According to r²SCAN, ZrMnCu₂ (No. 99) (at the lattice parameters of ZrTiCu₂) has an electronic density of states near the Fermi level (within about 0.4 eV) of 0.692 states/eV per atom, a spin polarization near the Fermi level of -9.87 % and a largest atomic spin magnetic moment of 4.118 μ_B.